Calculated properties

Task: estimate the rev-vdW-DF2 result for NH3 adsorbed on (0001)-oriented ruthenium after prior adsorption of 1.9 C₅H₅ groups per nm² (in-plane cell area 1.59 nm²) (remark: this method missed its lab check on clean surfaces; the clean surface's cell may differ in width).
Answer: ΔΔE_ads vs. clean surface (positive = weaker binding) 0.37 eV